Simulation summary

Task: estimate the r²SCAN result for Au2CuSn4 (C2/m).
Answer: lattice constant a 12.77 Å, lattice constant b 4.186 Å and lattice constant c 7.078 Å